First-principles data

AcO4Ta (space group #14)
functional: r2SCAN, of the electrons alone, at long wavelengths
RI: 2.125
birefringence Δn: 0.044

BiO2 (bismuth tetroxide) (space group #15)
functional: G0W0 from r2SCAN (with r2SCAN's spin-orbit coupling added)
calculated direct bandgap E_g,dir (G0W0 with SOC): 2.58 eV
calculated G0W0+SOC direct–fundamental gap difference: 0.09 eV

Tl4O (space group P-3m1), wavelength: 633, thickness: 10
functional: r2SCAN, from the optical spectrum
conduction-electron plasma energy: 5.55 eV

Zr4Ni3CuPb4 (space group P-43m)
functional: linear response in r2SCAN
electron-phonon coupling constant λ (r2SCAN): 0.19

Pd2PtCdTl2 (space group Cmmm)
functional: phonons alone in PBEsol, at 300 K
electron mean free path λ (300 K): 14.2 nm

Au3KRb2Sb2 (space group #166)
functional: r2SCAN+rVV10
ε_s: 17

Li2SeTeZn (space group #160)
functional: PBEsol's harmonic phonons
zero-point correction to E_g excluding lattice expansion: -80 meV
phonon-induced band gap shift at 300 K excluding thermal expansion: -184 meV

As6Ca2Y7 (space group #164)
functional: r2SCAN
net spin moment: 0.0 μ_B/atom

BaRuB (space group P4/nmm), no spin
functional: r2SCAN
volumetric mass density: 5.16 g/cm^3
DOS at E_F: 0.744 per eV per atom

O6TaYZr (space group #9)
functional: r2SCAN
remark: or more
effective hole mass m_h* along the direction of largest mass: 50 m_0

CrO2Pd delafossite
functional: r2SCAN
formation enthalpy: -1.7 eV per atom

As6Ca4Ir7 (space group #229)
functional: r2SCAN
net spin moment: 0.0 μ_B/atom

CsCuTe (space group #194)
functional: r2SCAN+rVV10
volumetric mass density: 5.47 g/cm^3
E_hull (compound itself excluded from the hull): 44 meV/atom
cohesion energy: 3.16 eV per atom

Rb2TiO3 (rubidium metatitanate) (space group #11)
functional: r2SCAN
electronic dielectric constant: 3.13
min. optical phonon freq. (Γ point): 40 cm⁻¹
maximum zone-center phonon frequency with LO-TO splitting: 816 cm⁻¹

AgCaO4V (space group #63)
functional: r2SCAN
electron DOS mass: 2.33 m_0
effective electron mass m_n* in the direction of lowest mass: 1.20 m_0
heaviest principal electron mass: 2.47 m_0
interband spacing to the next-higher band at the electron band edge: 0.42 eV
m*_DOS,h: 3.56 m_0
smallest principal effective mass of holes: 1.28 m_0

Au4Ba3Li2 (space group #139)
functional: r2SCAN
transparency bandwidth above the lowest plasmon energy: 0.00 eV
hyperbolic window width ΔE: 0.00 eV
metric chroma (C*): 33
L*: 75
colour coordinate a*: 3
color coordinate b*: 33